InGaZnO₄ in a low-density amorphous state at 5.53 g/cm³, O atom (bonded to 1 In, 1 Ga and 1 Zn at 1.87 to 2.03 Å), defect-free, quenched sample 1 by r2SCAN with semicore states (remark: such values missed their lab check; a learned potential made the glass) => quadrupole coupling C_Q of ¹⁷O 4.01 MHz
amorphous Ga-Zn oxide (Ga:Zn = 1:5), O atom (bonded to 3 Zn; 1.78 Å from the defect) at interstitial H (charge -1; as a hydroxyl; nearest metals Zn at 2.4 Å, Zn at 2.4 Å, Zn at 2.6 Å, Zn at 2.6 Å and Zn at 2.7 Å) by LAK on r2SCAN geometries (remark: such values missed their lab check; a learned potential made the glass; metals trap two of the electrons, and in HSE06 such forms are almost never as stable as charge +1; includes a lasting rearrangement of the glass) => quadrupole coupling C_Q of ¹⁷O 4.00 MHz
amorphous In-Zn oxide (In:Zn = 1:1), O atom (bonded to 3 In and 1 Zn; 3.03 Å from the defect) at an O vacancy holding one H (charge +1; as H on metal; the missing O was bonded to 1 In and 3 Zn; nearest metals Zn at 1.9 Å, Zn at 2.0 Å, Zn at 2.1 Å, Zn at 2.7 Å and In at 3.0 Å) by LAK on r2SCAN geometries (remark: such values missed their lab check; a learned potential made the glass; includes a lasting rearrangement of the glass) => quadrupole coupling C_Q of ¹⁷O 2.68 MHz
In-Ga-Zn oxide (amorphous, 2:2:1 metal atomic ratio), O atom (bonded to 3 In; 2.03 Å from the defect) at interstitial H (charge +1; as a hydroxyl; nearest metals Zn at 2.4 Å, Zn at 2.6 Å, In at 2.7 Å, In at 2.7 Å and In at 2.8 Å) by DFT (r2SCAN) (remark: such values missed their lab check; a learned potential made the glass) => quadrupole coupling C_Q of ¹⁷O 3.14 MHz, field-gradient asymmetry η 0.57
amorphous In-Ga oxide (In:Ga = 1:1), O atom (bonded to 1 In and 2 Ga; 3.25 Å from the defect) at interstitial H (charge +1; as a hydroxyl; nearest metals In at 2.6 Å, In at 2.7 Å, Ga at 2.8 Å, In at 2.8 Å and Ga at 2.9 Å) by DFT (r2SCAN) (remark: such values missed their lab check; a learned potential made the glass) => quadrupole coupling C_Q of ¹⁷O 5.00 MHz, field-gradient asymmetry η 0.56
amorphous In-Ga-O with In:Ga = 2:1, O atom (bonded to 3 In and 1 Ga at 1.90 to 2.52 Å), defect-free, quenched sample 2 by DFT (r2SCAN) (remark: such values missed their lab check; a learned potential made the glass) => quadrupole coupling C_Q of ¹⁷O -2.60 MHz, field-gradient asymmetry η 0.37
In-Ga-Zn oxide (amorphous, 4:1:1 metal atomic ratio), O atom (bonded to 2 In and 1 Ga at 1.79 to 2.10 Å), defect-free, quenched sample 2 by HSE06 on r2SCAN geometries (remark: such values missed their lab check; a learned potential made the glass) => quadrupole coupling C_Q of ¹⁷O 5.63 MHz
In-Ga-Zn oxide (amorphous, 1:3:2 metal atomic ratio), O atom (bonded to 2 Ga and 1 Zn; 3.09 Å from the defect) at interstitial H (charge -1; as a hydroxyl; nearest metals Zn at 2.6 Å, Ga at 2.6 Å, Ga at 2.7 Å, In at 3.3 Å and In at 3.3 Å) by HSE06 on r2SCAN geometries (remark: such values missed their lab check; a learned potential made the glass; metals trap two of the electrons, and in HSE06 such forms are almost never as stable as charge +1) => quadrupole coupling C_Q of ¹⁷O 5.26 MHz
amorphous In-Zn-O with In:Zn = 1:3, O atom (bonded to 3 In and 1 Zn; 1.59 Å from the defect) at interstitial H (charge -1; as a hydroxyl; nearest metals In at 2.3 Å, Zn at 2.4 Å, Zn at 2.6 Å, In at 2.7 Å and Zn at 2.7 Å) by DFT (r2SCAN) (remark: such values missed their lab check; a learned potential made the glass; it may ionize in a larger cell; metals trap two of the electrons, and in HSE06 such forms are almost never as stable as charge +1) => quadrupole coupling C_Q of ¹⁷O 1.88 MHz, field-gradient asymmetry η 0.52
amorphous In-Ga-Zn oxide (In:Ga:Zn = 1:1:2), O atom (bonded to 1 In, 1 Ga and 2 Zn; 3.81 Å from the defect) at an O vacancy (charge +2; the missing O was bonded to 2 In and 2 Zn; nearest metals In at 2.0 Å, Zn at 2.4 Å, In at 2.5 Å, Zn at 3.2 Å and Zn at 3.3 Å) by HSE06 on r2SCAN geometries (remark: such values missed their lab check; a learned potential made the glass; includes a lasting rearrangement of the glass) => quadrupole coupling C_Q of ¹⁷O 2.75 MHz
amorphous Ga-Zn oxide (Ga:Zn = 1:2), O atom (bonded to 4 Zn; 3.82 Å from the defect) at interstitial H (charge -1; as H on metal; nearest metals Zn at 1.7 Å, Zn at 1.7 Å, Zn at 2.8 Å, Ga at 2.8 Å and Zn at 3.1 Å) by DFT (r2SCAN) (remark: such values missed their lab check; a learned potential made the glass; usually not the lowest form at this charge) => quadrupole coupling C_Q of ¹⁷O 2.46 MHz, field-gradient asymmetry η 0.54
In-Ga-Zn oxide (amorphous, 2:1:1 metal atomic ratio), O atom (bonded to 2 In, 1 Ga and 1 Zn at 1.88 to 2.31 Å), defect-free, quenched sample 6 by LAK on r2SCAN geometries (remark: such values missed their lab check; a learned potential made the glass) => quadrupole coupling C_Q of ¹⁷O 2.43 MHz
In-Ga-Zn oxide (amorphous, 5:1:6 metal atomic ratio), O atom (bonded to 2 In, 1 Ga and 1 Zn; 3.05 Å from the defect) at an O vacancy holding one H (charge +1; as H on metal; the missing O was bonded to 1 In and 3 Zn; nearest metals Zn at 1.8 Å, In at 2.1 Å, Zn at 2.4 Å, Zn at 2.4 Å and In at 3.6 Å) by HSE06 on r2SCAN geometries (remark: such values missed their lab check; a learned potential made the glass) => quadrupole coupling C_Q of ¹⁷O 1.87 MHz
In-Ga-Zn oxide (amorphous, 3:1:1 metal atomic ratio), O atom (bonded to 3 Ga at 1.87 to 1.90 Å), defect-free, quenched sample 3 by r2SCAN with semicore states (remark: such values missed their lab check; a learned potential made the glass) => quadrupole coupling C_Q of ¹⁷O 6.29 MHz
am-Ga₂O₃, O atom (bonded to 3 Ga; 2.69 Å from the defect) at interstitial H (charge -1; as H on metal; nearest metals Ga at 1.5 Å, Ga at 2.9 Å, Ga at 2.9 Å, Ga at 3.0 Å and Ga at 3.3 Å) by DFT (r2SCAN) (remark: such values missed their lab check; a learned potential made the glass; usually not the lowest form at this charge) => quadrupole coupling C_Q of ¹⁷O 6.31 MHz, field-gradient asymmetry η 0.26
amorphous In-Ga-Zn oxide (In:Ga:Zn = 1:3:6), O atom (bonded to 1 In, 1 Ga and 1 Zn; 3.46 Å from the defect) at an O vacancy holding two H (charge 0; as two H on metals; the missing O was bonded to 1 In, 1 Ga and 1 Zn; nearest metals Ga at 2.2 Å, Zn at 2.2 Å, In at 2.3 Å, Zn at 3.3 Å and Zn at 3.5 Å) by LAK on r2SCAN geometries (remark: such values missed their lab check; a learned potential made the glass) => quadrupole coupling C_Q of ¹⁷O 4.97 MHz
amorphous In-Ga-Zn oxide (In:Ga:Zn = 10:1:1), O atom (bonded to 4 In at 2.08 to 2.29 Å), defect-free, quenched sample 4 by DFT (r2SCAN) (remark: such values missed their lab check; a learned potential made the glass) => quadrupole coupling C_Q of ¹⁷O 2.84 MHz, field-gradient asymmetry η 0.67
amorphous Ga-Zn-O with Ga:Zn = 2:1, O atom (bonded to 2 Ga and 1 Zn; 2.59 Å from the defect) at interstitial H (charge -1; as H on metal; nearest metals Ga at 1.6 Å, Ga at 1.9 Å, Ga at 2.6 Å, Zn at 2.7 Å and Zn at 3.2 Å) by HSE06 on r2SCAN geometries (remark: such values missed their lab check; a learned potential made the glass; usually not the lowest form at this charge) => quadrupole coupling C_Q of ¹⁷O 5.54 MHz
In-Ga-Zn oxide (amorphous, 2:3:1 metal atomic ratio), O atom (bonded to 2 In, 1 Ga and 1 Zn at 2.00 to 2.32 Å), defect-free, quenched sample 2 by r2SCAN with semicore states (remark: such values missed their lab check; a learned potential made the glass) => quadrupole coupling C_Q of ¹⁷O -2.95 MHz
In-Ga-Zn oxide (amorphous, 5:1:3 metal atomic ratio), O atom (bonded to 2 In, 1 Ga and 1 Zn; 3.04 Å from the defect) at an O vacancy holding one H (charge +1; as H on metal; the missing O was bonded to 2 In and 2 Zn; nearest metals Zn at 1.7 Å, In at 2.5 Å, In at 2.7 Å, Zn at 2.8 Å and Ga at 3.1 Å) by HSE06 on r2SCAN geometries (remark: such values missed their lab check; a learned potential made the glass; includes a lasting rearrangement of the glass) => quadrupole coupling C_Q of ¹⁷O -3.48 MHz
amorphous In-Zn-O with In:Zn = 1:5, O atom (bonded to 4 Zn; 2.62 Å from the defect) at an O vacancy (charge +2; the missing O was bonded to 4 Zn; nearest metals Zn at 1.9 Å, Zn at 2.0 Å, Zn at 2.1 Å, Zn at 2.5 Å and Zn at 2.9 Å) by LAK on r2SCAN geometries (remark: such values missed their lab check; a learned potential made the glass) => quadrupole coupling C_Q of ¹⁷O -1.74 MHz
In-Ga-Zn oxide (amorphous, 3:1:2 metal atomic ratio), O atom (bonded to 1 Ga and 3 Zn at 1.85 to 2.08 Å), defect-free, quenched sample 3 by LAK on r2SCAN geometries (remark: such values missed their lab check; a learned potential made the glass) => quadrupole coupling C_Q of ¹⁷O 1.88 MHz
In-Ga-Zn oxide (amorphous, 1:1:4 metal atomic ratio), O atom (bonded to 1 Ga and 2 Zn at 1.78 to 1.93 Å), defect-free, quenched sample 4 by DFT (r2SCAN) (remark: such values missed their lab check; a learned potential made the glass) => quadrupole coupling C_Q of ¹⁷O 4.85 MHz, field-gradient asymmetry η 0.85
In-Ga-Zn oxide (amorphous, 2:1:3 metal atomic ratio), O atom (bonded to 2 In and 1 Zn; to 3 In and 1 Zn without the defect; 2.72 Å from the defect) at an O vacancy (charge 0; the missing O was bonded to 1 In and 2 Zn; nearest metals In at 1.2 Å, Zn at 2.3 Å, Zn at 2.4 Å, In at 3.0 Å and Zn at 3.1 Å) by HSE06 on r2SCAN geometries (remark: such values missed their lab check; a learned potential made the glass; includes a lasting rearrangement of the glass) => quadrupole coupling C_Q of ¹⁷O 6.37 MHz
In-Ga-Zn oxide (amorphous, 4:2:3 metal atomic ratio), O atom (bonded to 2 In and 1 Zn; 3.05 Å from the defect) at an O vacancy (charge 0; the missing O was bonded to 2 In and 2 Zn; nearest metals In at 2.1 Å, Zn at 2.1 Å, Zn at 2.6 Å, In at 3.2 Å and In at 3.5 Å) by DFT (r2SCAN) (remark: such values missed their lab check; a learned potential made the glass; it may ionize in a larger cell; includes a lasting rearrangement of the glass) => quadrupole coupling C_Q of ¹⁷O -4.70 MHz, field-gradient asymmetry η 0.64